First-principles data

Mo<sub>7</sub>N<sub>8</sub>Ti [P-6m2], C substitutional on N (site 4 of 4), 3.12% C; DFT-PBEsol; density of electronic states g(E) within roughly 0.4 eV on either side of the Fermi level 0.438 states/eV per atom
NbTa<sub>3</sub>W<sub>4</sub> [Pmmm], Sc substitutional on Ta (site 1 of 2), 16.7% Sc; r²SCAN+SOC; density of electronic states g(E) within roughly 0.4 eV on either side of the Fermi level 0.857 states/eV per atom
CHfMgTi<sub>2</sub> [P4/mmm], neutral Ti vacancy, 30-atom cell; DFT-r2SCAN; density of electronic states g(E) within roughly 0.4 eV on either side of the Fermi level 0.614 states/eV per atom
Nb2Rh3Zn [P4/mmm], neutral Zn vacancy, 24-atom cell; MS0; density of electronic states g(E) within roughly 0.4 eV on either side of the Fermi level 0.803 states/eV per atom
AuInNi<sub>4</sub> [F-43m]; DFT-r2SCAN (remark: not the ground state; doubtful); density of electronic states g(E) within roughly 0.4 eV on either side of the Fermi level 0.998 states/eV per atom
In4GaAlSb6 (indium gallium aluminum antimonide) [C2, no. 5]; HISS; density of electronic states g(E) within roughly 0.4 eV on either side of the Fermi level 0.326 states/eV per atom
Ta4Te5S3 [Pm]; r²SCAN+D3(BJ); density of electronic states g(E) within roughly 0.4 eV on either side of the Fermi level 0.539 states/eV per atom
AlGa<sub>2</sub>La<sub>4</sub> [R-3m]; TASK; density of electronic states g(E) within roughly 0.4 eV on either side of the Fermi level 0.785 states/eV per atom